First-principles data

According to N12, a neutral vacant Zr site (12-fold site) in Zr6GaBi2 (space group P-62m) (27-atom supercell, referenced to the pure elements) (remark: doubtful: it includes the strain energy of another functional's geometry) has a formation energy E_f of 2.82 eV.

According to DFT (LDA), the (101) facet of ordered CoGa0.8Al0.2 (space group P4/mmm) (11.1 Å thick film) has a D(E) averaged from about 0.2 eV below to about 0.2 eV above EF of 0.883 states/eV per atom and a highest spin magnetic moment among all atomic sites of 1.470 μ_B.

According to optB88-vdW, the (11-20) facet of SrBi2O6 (space group P-31m) (5.6 Å thick film) has a calculated lowest direct bandgap of 0.919 eV.

According to r²SCAN+D3(BJ), Hf3S5Te (space group R3) has a hole eff. mass (directional harmonic avg.) of 0.380 m_0.

According to PET-OMat-S (machine-learned potential), ZrMnZn2Cu2 (space group Imm2) has an enthalpy of formation of -0.12 eV/atom.

At the DFT (PBEsol) level, the (001) facet of ZrPdGe (space group Pnma) (11.5 Å thick film) shows a workfunction of 3.68 eV.

According to hybrid DFT (HSE06), a neutral Sb-on-Bi antisite in Ga2SbBi (space group P-4m2) (32-atom cell, from the pure elements) (remark: doubtful: it includes the strain energy of another functional's geometry) has a formation energy E_f of -0.42 eV.

At the DFT (PBEsol) level, cubic CsMnCl3 shows a lattice parameter a of 5.006 Å. In the lab, it shows a = 5.111 Å (CsMnCl3 III (cubic perovskite), high-pressure form).

At the hybrid DFT (HSE06) level, Pb2AlTaO6 (space group Fm-3m) shows a lattice parameter a of 7.838 Å.

At the hybrid DFT (HSE06) level, wurtzite BeO shows a calculated largest gap near EF of 9.532 eV and a calculated energy gap between occupied and unoccupied states of 9.532 eV. In experiments on it, the band gap is 10.6 eV.

At the DFT (r2SCAN) level, a Mo-for-In substitution in chalcopyrite AgInS2 (sublattice concentration 1/8) shows a net magnetic moment of the simulation cell (spin only) of 1.073 μ_B and a highest spin magnetic moment among all atomic sites of 0.847 μ_B.

According to DFT (PBEsol), the (110) facet of Nb8Ni (space group I4/mmm) (13.5 Å thick film) has a surface energy of 2.56 J/m².